Simulation summary

| crystal | space group | functional | wavelength (dip in reflectance) [nm] | reflectance (dip in reflectance) [%] |
|---|---|---|---|---|
| Y6Ru5Ga | Immm | r2SCAN | 460 | 38 |
| MnSiTb | Pnma | r2SCAN | 610 | 43 |
| Ag₂La₃Pt | Cmmm | r2SCAN | 600 | 48 |
| OP₃Se₄Y₈ | R3̄m | r2SCAN | 530 | 13 |
| Ag₂BiO₃ | Pnna | r2SCAN | 520 | 16 |
| Ra (radium) | Im3̄m | r2SCAN | 710 | 55 |
| Y3Te4 | Pbam | r2SCAN+rVV10 | 700 | 19 |
| Ga₂MnRu₃ | Cmmm | r2SCAN | 550 | 44 |
| KP₂Rh₂ | I4/mmm | r2SCAN | 740 | 30 |
| HfPd6Zn5 | Cmmm | r2SCAN | 470 | 49 |
| rutile-type chromium(IV) oxide | - | r2SCAN+U | 600 | 10 |
| PtRuScZn | Pmmm | r2SCAN | 690 | 49 |